DFT results

BaSrTe₂O₆ (space group Pm) | DFT-PBEsol (remark: doubtful: the cell and its end members may not have kept one structure) | energy of mixing from BaTeO3 and SrTeO3 in the P21/m structure 6.761 meV/atom